Computed values

sodium bismuth sulfide [No. 166], (11-20) surface, 6.1 Å thick layer
functional: PBE
conduction band minimum below the vacuum level: 4.00 eV